When the (110) surface of zinc-blende BP (space group F-43m) (14.4 Å film) is calculated with DFT (r2SCAN), the ionization potential (IP) is 5.70 eV.
We ran r²SCAN+D3(BJ) on MgCd4ZnO6 (space group Cm) (remark: doubtful: it includes the strain energy of another functional's geometry) and found that its Mg5ZnO6–Cd5ZnO6 mixing energy (C2/m endmembers as reference) is 32.47 meV atom⁻¹.
When MgCd2C3N6 (space group C2/m) is calculated with DFT (PBEsol), the longitudinal sound speed in the polycrystalline material is 5.691 km s⁻¹, the transverse sound velocity v_t of the polycrystalline aggregate is 2.526 km s⁻¹ and the Debye temperature Θ_D from the average sound velocity is 367.5 K.
When a neutral N vacancy (site 2 of 6) in In2AlN3 (space group P3m1) (48-atom cell, from the pure elements) is calculated with DFT (PBE), the formation energy E_f is 2.97 eV.
When the RuNiGeSi(100) surface (space group P2_1) (4.7 Å thick layer) is calculated with vdW-DF, the vacuum work function is 4.27 eV.
When TaNbP2 (space group P-6m2) is calculated with MACE-MPA-0 (machine-learned potential), the incompressibility is 187 GPa.
We ran DFT (r2SCAN) on TiNbRu2 (space group Fm-3m) and found that its lattice parameter a is 6.233 angstrom, its mass density is 9.408 g/cm³, its ⟨d_NN⟩ is 2.699 angstrom and its shortest interatomic distance is 2.699 angstrom.
We ran HSE06@PBE on the rock-salt cesium iodide(110) surface (8.3 Å thick layer) and found that its ionization potential (IP) is 5.65 eV. When CsI (Pm-3m) is measured, the ionisation energy is 6.4 eV (photoemission threshold).
When PdPt2Co3O6 (space group C2/m) is calculated with LDA+U, the near-Fermi-level density of states (DOS, window half-width ≈ 0.4 eV) is 0.171 states/eV per atom.
When the Sn(Al) defect (site 2 of 2) in GaAlN2 (space group P3m1) (substituted fraction x = 1/8) is calculated with DFT (PBEsol), the lattice parameter a is 3.178 angstrom, the c-axis lattice parameter is 10.33 angstrom, the average distance from the dopant site to its 4 nearest neighbors is 2.107 angstrom and the volume change per atom is 3.484 %.
We ran DFT (r2SCAN) on a (001) surface slab of copper (slab thickness of about 7 Å) and found that its vacuum work function is 4.49 eV.
When the S(I) defect in cesium dichloroiodide (space group R-3m) (substituted fraction x = 1/8) is calculated with PBE+D3(BJ), the total spin moment per cell is 1 μ_B and the largest single-site spin moment (m_max) is 0.732 μ_B.
When NaCl-type tin selenide is calculated with DFT (PBEsol), the lattice parameter a is 5.942 angstrom, the mass density is 6.259 g/cm³, the ⟨d_NN⟩ is 2.971 angstrom and the shortest interatomic distance is 2.971 angstrom. Experimentally, it has a = 6.02 Å (cF8). Experimentally, SnSe (Pnma) has a density of 6.18 g/cm³ (theoretical (fully dense) density).
When Ir2Co3 (space group Immm) is calculated with DFT-LDA, the near-Fermi-level density of states (DOS, window half-width ≈ 0.2 eV) is 1.350 states/eV per atom, the spin polarisation near the Fermi level is -23.58 % and the largest single-site spin moment (m_max) is 1.517 μ_B.
When WHfMoReSe8 (space group Pmm2) is calculated with DFT-LDA, the near-Fermi-level density of states (DOS, window half-width ≈ 0.4 eV) is 0.438 states/eV per atom.
We ran DFT (PBEsol) on the LiGe2N3(110) surface (space group Cmc2_1) (14.3 Å thick layer) and found that its surface energy σ is 1.45 J/m2.
We ran DFT (PBEsol) on Hf3W3Sb2 (space group R32) and found that its near-Fermi-level density of states (DOS, window half-width ≈ 0.4 eV) is 0.564 states/eV per atom.
When CuAgAl2Se4 (space group I-4) is calculated with DFT (PBEsol), the theoretical E_g is 0.92 eV.
When a (001) film of HfO2 (about 13 Å thick) is calculated with HSE06@PBE, the theoretical E_g is 5.38 eV.
When a (001) surface slab of manganese selenide (slab thickness of about 8 Å) is calculated with DFT-LDA (remark: not the ground state), the near-Fermi-level density of states (DOS, window half-width ≈ 0.2 eV) is 0.561 states/eV per atom, the spin polarisation near the Fermi level is -2.04 % and the largest single-site spin moment (m_max) is 3.965 μ_B.
When the Hf2P2S(10-11) surface (space group P-3m1) (6.2 Å thick layer) is calculated with PET-OMat-S (machine-learned potential), the surface energy σ is 0.78 J/m2.
When the (111) surface of CrAu3 (space group Pm-3m) (4.7 Å film) is calculated with DFT (r2SCAN) (remark: doubtful: it includes the strain energy of another functional's geometry), the surface energy σ is 0.88 J/m2.
We ran DFT (PBE) on the SbGa2P2As(100) surface (space group Imm2) (3.9 Å thick layer) and found that its theoretical E_g is 0.16 eV.
When FeAs4 (space group C2/c) is calculated with DFT (PBEsol), the lattice parameter a is 5.469 angstrom, the lattice parameter b is 11.04 angstrom, the c-axis lattice parameter is 11.83 angstrom, the mass density is 6.612 g/cm³, the ⟨d_NN⟩ is 2.318 angstrom and the lattice angle β of the conventional cell is 92.00 °.